First-principles data

Formula	Symmetry	Method	Bare conduction-electron plasma energy Ep [eV]	Smallest principal Drude plasma energy ħω_p [eV]	Lowest plasmon energy [eV]	Quasi-static Q_LSPR (−ε1/ε2) at 633 nm	Total solar absorptance of an opaque surface [%]	Visible light transmittance of a 10 nm film [%]
Co2 La8 Sr1	C2/m, monoclinic	DFT (r2SCAN)	1.99	1.76	10.40	0.22	38	22